DFT results

[DFT-r2SCAN] HgCdO₂ in C2/m: nearest neighbours (Hg–O) = 1.98 Å, nearest neighbours (Cd–O) = 2.31 Å
[DFT-r2SCAN] tetragonal Fe₂B: nearest neighbours (B–B) = 2.12 Å, nearest neighbours (Fe–B) = 2.17 Å
[r2SCAN+rVV10] PbC4NH5S2 in P-1: nearest neighbours (N–H) = 1.02 Å, nearest neighbours (H–C) = 1.09 Å, nearest neighbours (C–C) = 1.40 Å, nearest neighbours (C–S) = 1.76 Å, nearest neighbours (Pb–S) = 2.68 Å
[DFT-r2SCAN] HfSnF₆ in Fm-3m: nearest neighbours (Hf–F) = 2.00 Å, nearest neighbours (Sn–F) = 2.40 Å
[r2SCAN+U] Fe₂(SeO₃)₃ in P6₃/m: nearest neighbours (Se–O) = 1.69 Å, nearest neighbours (Fe–O) = 1.93 Å
[DFT-r2SCAN] Mg₁₄CdZnO₁₆ in Pmmm: nearest neighbours (Mg–O) = 2.00 Å, nearest neighbours (Zn–O) = 2.00 Å, nearest neighbours (Cd–O) = 2.13 Å
[r2SCAN+rVV10] C8H12CoN2O4S in Pmc21: nearest neighbours (N–H) = 1.02 Å, nearest neighbours (H–C) = 1.09 Å, nearest neighbours (C–C) = 1.39 Å, nearest neighbours (O–S) = 1.48 Å, nearest neighbours (Co–O) = 2.05 Å
[r2SCAN+rVV10] Ge₂SbS₃ in P2₁/m: nearest neighbours (Ge–S) = 2.31 Å, nearest neighbours (Sb–S) = 2.49 Å